Calculations on potassium sodium indium oxide (KNa9In2O8) in Pnma with r²SCAN yield a static permittivity behind the polarons of 7.9.